We ran r2SCAN ΔSCF on r2SCAN+rVV10 geometries on a Br atom (bonded to Zn of the surface; accepting an H bond from S) of reacted HBr (split into Br (on Zn) and H (on S)) on bare zinc-blende ZnS(110) (coverage 0.82 per nm²) (remark: not checked against measurements; other products may be lower) and found that its core-level Br 3d5/2 binding-energy shift (relative to Br bonded to H in gaseous HBr) is -3.73 eV, its initial-state part of the Br 3d5/2 shift (relative to Br bonded to H in gaseous HBr) is -1.06 eV and its final-state (screening) part of the Br 3d5/2 shift (relative to Br bonded to H in gaseous HBr) is -2.67 eV.

When the elementary step CH3C(CH3)N* + * → CH3CCH3* + N* on Ni2Al3(10-11) with Al termination is calculated with rev-vdW-DF2 (remark: this method missed its lab check), the activation barrier from the adsorbed reactant is 0.85 eV.

When CH2CH2I adsorbed on Ir(111) precovered with 1.9 hfac per nm² (1.61 nm² cell, hfac: hexafluoroacetylacetonate) is calculated with r2SCAN+rVV10//rev-vdW-DF2 (remark: the same calculation in rev-vdW-DF2 missed its lab check on clean surfaces), the formation energy (against CH4(g), HI(g) and H2(g)) is 0.36 eV.

When one impact of a neutral 25 eV Ar atom on MgO(100) surface without adsorbates (incident along the normal, aimed at a point 0.1 Å from the highest Mg atom, on a line that passes 0.10 Å from Mg at the top and 0.09 Å from O 2.1 Å below the top, slab at 0 K, depths below the host's highest atom, negative above it) is calculated with r2SCAN molecular dynamics (remark: one trajectory, not a mean), the distance from the projectile to its nearest atom (at 1.2 fs) is 4.06 Å, the distance from the projectile to its nearest atom (at 7.1 fs) is 3.41 Å, the distance from the projectile to its nearest atom (at 13 fs) is 2.76 Å, the distance from the projectile to its nearest atom (at 18.9 fs) is 2.11 Å, the distance from the projectile to its nearest atom (at 25.3 fs) is 1.56 Å and the distance from the projectile to its nearest atom (at 26.8 fs) is 1.51 Å.

When a Ga atom (bonded to 4 O at 1.83 to 1.92 Å) in amorphous indium-gallium oxide (1:5 In:Ga) (defect-free, quenched sample 6) is calculated with r2SCAN with semicore states (remark: such values missed their lab check; a learned potential made the glass), the quadrupole coupling C_Q of ⁷¹Ga is 21.4 MHz.

When a vacancy of O at the 180° domain wall on (010) in polar orthorhombic (Pca21) HfO2 (with the tetragonal pattern kept and the polar layers in register, at -1% biaxial strain across the polar axis, charge 0, defect at (0.25, 0.25, 0.25) of the non-polar parent's cell, 4-fold O site, one defect per 53 Å² of wall) is calculated with PBEsol on r2SCAN+rVV10 geometries (remark: not checked against measurements), the binding energy to the wall (positive if they attract) is -0.002 eV and the size of its energy difference between the two domains is 0.000 eV.

We ran HSE06 on a V_O defect in the vicinity of the interface between Al2O3 and the In-terminated (001) surface of InP (0.1 Å into the amorphous Al2O3 from interface 1, the upper cation-terminated (001) face of InP against Al2O3, at a site bonded to 1 Al + 2 In, Fermi level at the VBM of InP, against O2 molecules) (remark: one site in one model; includes a wider rearrangement of the stack; a charge may be bound only by the small cell; not checked against measurements) and found that its formation energy (charge -1) is 6.11 eV.

When an In atom (bonded to 6 O at 2.14 to 2.38 Å) in In2O3 in the amorphous phase (defect-free, quenched sample 7) is calculated with LAK on r2SCAN geometries (remark: such values missed their lab check, which had only other elements; a learned potential made the glass), the quadrupole coupling C_Q of ¹¹⁵In is 136 MHz.

We ran r2SCAN+rVV10 on Sr/Ta co-substituted HfO2 (monoclinic, P21/c) with cation fractions of 3.12% and 6.25%, respectively (stress-free, one quasi-random Hf29Ta2SrO64 cell) and found that its mean Born effective charge of Ta is 6.18 e, its mean Born effective charge of Hf is 5.16 e, its mean Born effective charge of Sr is 2.60 e and its mean Born effective charge of O is -2.57 e.

When the gas-phase dissociative ionization e⁻ + Zr(SiMe3)(OMe)3 → Zr(OMe)3 + SiMe3⁺ + 2 e⁻ is calculated with r2SCAN-D4//ωB97X-D3(BJ) (remark: not checked against measurements), the thermochemical threshold energy at 0 K is 8.61 eV.

We ran ωB97X-D3(BJ) on a gas-phase ligand-exchange intermediate (reactants HfF4 + BCl3, products HfClF3 + BCl2F) (singlet, with both the old and the new bonds) and found that its entropy at 298 K and 1 bar relative to the separated reactants is -157.3 J/(mol K), its Hf-Cl distance (additional bond between the two reactants) is 2.68 Å, its Hf-Cl Mayer bond order (additional bond between the two reactants) is 0.43 and its total Hirshfeld charge on the first reactant's atoms is -0.05 e.

We ran TASK on Ca at the Ga site near the GaN(0001) interface with Al2O3 on top (3.3 Å into the GaN from interface 1, the Ga face, (0001), of GaN against Al2O3) (remark: one site in one model; one charge is only metastable; involves a charge at which the stack's own anions bond to each other; the same calculation in HSE06 missed its lab check) and found that its transition level above valence band of GaN (+1/0) is -0.03 eV.

When a near-interfacial V_Si center in a SiO2-on-Si(111) stack (0.7 Å into the Si from interface 2, at a site bonded to 1 O + 3 Si, Fermi level at the VBM of Si, against Si) is calculated with HSE06 (remark: one site in one model; not converged with the cell's size; not checked against measurements), the formation energy (charge 0) is 3.48 eV.

When 2H-WS2 (P63/mmc) with 6.25% of the S atoms replaced by Cl (2.3×10²¹ cm⁻³) (bulk layered crystal, periodic array of neutral dopants, at the undoped r2SCAN+rVV10 lattice, site symmetry 3m, no spin-orbit coupling) is calculated with r2SCAN on r2SCAN+rVV10 geometries (remark: the same calculation in HSE06 missed its lab check; another form is close in energy, and other methods may prefer it), the calculated change in the band gap (undoped host with as many electrons in jellium) is -0.011 eV.

When one Br guest atom on a free-standing graphene sheet with a one-ring, six-atom pore whose 6 pore-edge carbons each hold one H is calculated with transition-state theory on rev-vdW-DF2 on r2SCAN+rVV10 geometries (remark: not checked against measurements; the atom probably desorbs more easily than it passes; rough, by a factor of ten or more; no tunnelling), the log10 of the rate of crossing the barrier through the sheet in s⁻¹ (from where it lands, 25 °C) is -26.7 and the log10 of the rate of crossing the barrier through the sheet in s⁻¹ (from where it lands, 400 °C) is -5.4.

We ran r2SCAN+rVV10 on the reaction Si-C + H2S → Si-SH + H-C of one molecule with one Si-C bond in hydrogenated amorphous silicon carbide (SiC:H) with 42% H (modelled as Si40C44H60) (at one 1.89 Å bond picked for a low product, with the attacked Si bonded to 4 C, and the leaving C to 1 H and 3 Si at angles of 84°, 113° and 116° to the bond) (remark: barely checked against measurements; the glass is a bond-switching model; probably about 0.2 eV too low, to judge by coupled cluster on molecules; the highest of 2 saddles) and found that its transition-state energy (relative to the free gas and the empty glass) is 1.89 eV and its activation barrier (from the molecule's lowest state beside the bond) is 1.72 eV.

We ran r2SCAN-D4//ωB97X-D3(BJ) on the gas-phase ligand exchange InF3 + SiH2Cl2 → InHF2 + SiHCl2F (remark: not checked against measurements) and found that its reaction enthalpy at 298 K is -129.9 kJ/mol.

When monolayer TaOClI in the NbOI2 structure with alternating Cl and I bridges and metal–metal dimers across the Cl bridges (relaxed from a polar start) is calculated with r2SCAN+rVV10 (remark: not checked against measurements; it has no polar well), the lattice constant along the metal-oxygen chain axis is 3.850 Å, the lattice constant along the halogen-bridged axis is 7.116 Å, the thickness between its outer atomic planes is 3.93 Å and the metal dimerization (long minus short metal-metal distance across the halogen bridges) is 1.314 Å.

We ran harmonic transition-state theory on optB88-vdW//rev-vdW-DF2 on the reaction Rh(EtCp)(cod)* → Rh(cyclo[C(CHCH3)CHCHCHCH])(cod)* + H* on Rh(211) precovered with 7.9 NH per nm² (1.78 nm² cell, cod: 1,5-cyclooctadiene) (remark: the same calculation in rev-vdW-DF2 missed its lab check on clean surfaces' barriers; may be too fast, as any rise to the separated fragments isn't counted) and found that its log10 of the forward rate constant in s⁻¹ (200 °C) is 5.0, its log10 of the forward rate constant in s⁻¹ (300 °C) is 6.3 and its log10 of the forward rate constant in s⁻¹ (400 °C) is 7.2.

We ran RPBE on diffusion of the pair of substitutional Mg and a vacancy on Al sites along the Σ5 (210)[001] symmetric tilt grain boundary in L12 Al3Sc (remark: not checked against measurements) and found that its migration barrier (along [001]) is 0.78 eV, its migration barrier (along [1-20]) is 1.02 eV, its migration barrier in the easiest direction minus the bulk's is -0.17 eV and its migration barrier in the easiest direction minus the bulk's, plus the segregation energy is -1.14 eV.

When the intermediate in the aqueous oxidation of the Si-Ge bond of Si(OH)F2-GeH3 (a cluster model of SiGe) by H2O2 (3 further explicit waters, etchant at 1 mol/L, multistep oxidation; at this point: adduct) is calculated with ωB97M-V/SMD//B3LYP-D4, the Si-Ge Wiberg bond order (bond to the leaving group) is 0.84, the intrinsic atomic orbital charge on the central Si is 1.65 e and the intrinsic atomic orbital charge on the leaving Ge is 0.11 e.

We ran HSE06 on interstitial K in rock-salt PbSe (space group Fm-3m) (remark: a lower state may be missing; the guest may have taken a host atom's site; this method missed its lab check) and found that its highest stable charge is 1 e.

When an ordered monolayer of the amine C18H39N (R-NH2 → RNH2*, R = octadecyl) on bare Ag(111) surface is calculated with r2SCAN+rVV10 on rev-vdW-DF2 geometries (remark: not checked against measurements; a small difference, which magnifies errors; at one density or more, not every molecule is bonded to the surface), the reaction energy per added molecule (on going from 3.97 to 4.63 per nm², negative if favourable) is -1.7 eV and the reaction energy per added molecule (on going from 4.63 to 5.56 per nm², negative if favourable) is -2.5 eV.

We ran rev-vdW-DF2 on SiH3CH3 adsorbed on Si-terminated C54-TiSi2(111) precovered with 3.9 (Cp) per nm² (1.82 nm² cell) (remark: the layer has a lower arrangement that the search missed) and found that its C-H bond length within the adsorbate is 1.10 Å, its C-Si bond length within the adsorbate is 1.87 Å and its longest Si-H bond length within the adsorbate is 1.50 Å.

We ran HSE06 on r2SCAN geometries on an O atom (bonded to 2 In and 2 Ga; to 2 In and 1 Ga without the defect; 2.83 Å from the defect) at an O vacancy with one H 2.4 Å away (charge -1; as H on metal; the missing O was bonded to 1 In and 2 Ga; the metals nearest to the vacant site are Ga at 1.3 Å, In at 1.9 Å, Ga at 2.2 Å, Ga at 3.6 Å and In at 3.6 Å) in amorphous indium-gallium oxide (1:1 In:Ga) (remark: such values missed their lab check; a learned potential made the glass; metals trap two of the electrons, and in HSE06 such forms are almost never as stable as charge +1) and found that its quadrupole coupling C_Q of ¹⁷O is 4.50 MHz.

We ran r2SCAN on Si_2O≡Si dangling bond near the Si(001)/HfSiO4 interface (0.7 Å into the Si from interface 1, the upper (001) face of Si against HfSiO4, total charge 0, reaction: Si-H → H in one of that atom's back bonds) (remark: one path at one site in one model; the end is hardly a minimum; the same calculation in HSE06 missed its lab check) and found that its reverse barrier is 0.00 eV and its reaction energy (final less initial state) is 1.94 eV.

We ran RPBE//r2SCAN+rVV10 on the reaction O-AlMe2* + O3 → O-AlMe(OOOMe)* (oxidant's insertion; following O-H* + AlMe3 → O-AlMe2* + CH4; the grafted Al is bonded to one O and one OH of the surface) on hydroxylated (101) surface of α-cristobalite SiO2, 4.9 OH nm⁻², all single silanols (1.63 nm² cell) (remark: not checked against measurements) and found that its reaction energy (from the separated reactants to the product) is -2.43 eV and its reaction energy (from the separated reactants to the product, at the best site found) is -2.74 eV.

When O3 on an unpassivated rutile GeO2(110) surface (coverage 0.93 per nm², intact) is calculated with r2SCAN+rVV10, the shortest bond from adsorbate O to surface Ge is 2.32 Å and the largest change in O-O bond length on adsorption is 0.019 Å.

We ran r2SCAN on a Zn atom (bonded to 5 O; 2.80 Å from the defect) at interstitial H (charge +1; as a hydroxyl; nearest metals Ga at 2.4 Å, Ga at 2.8 Å, Ga at 2.8 Å, Zn at 2.8 Å and Ga at 2.9 Å) in amorphous In-Ga-Zn oxide (In:Ga:Zn = 1:2:1) (remark: such values missed their lab check; a learned potential made the glass; includes a lasting rearrangement of the glass; the sign means little, as η is near 1) and found that its quadrupole coupling C_Q of ⁶⁷Zn is 7.3 MHz and its field-gradient asymmetry η is 0.92.

We ran optB88-vdW on rev-vdW-DF2 geometries on an ordered monolayer of the phosphonic acid C12H24F3O3P (R-PO(OH)2 → RPO3H* + ½ H2, R = 12,12,12-trifluorododecyl) on bare Al(111) surface (3.63 molecules per nm², 1 per cell) (remark: this kind of calculation missed its lab check; such changes were mostly too negative; noisy by about 0.05 eV; a thicker slab binds a little more weakly) and found that its change in work function on coating is -0.83 eV.

When the solute Pt on the (110) surface of Mo (space group Im-3m) (unreconstructed, with the step along [1-11], on the vicinal (5 4 -1) surface with terraces 11.5 Å wide, one Pt per 8.1 Å of step, with Pt in place of a top-layer Mo atom in the terrace's middle) is calculated with PBEsol (remark: converged only to about 0.04 eV), the change in the work function from the clean surface's is 0.02 eV.

We ran B3LYP-D4/C-PCM on the TS2 structure on the Si–O cleavage pathway of Si(OH)F2-OSiH3 (a molecular model of SiO2) reacting with HF in water (2 further explicit waters, etchant at 1 mol/L, associative path; at this point: H transfer) and found that its Si-O distance (bond to the leaving group) is 1.821 Å and its magnitude of the imaginary frequency is 446 cm-1.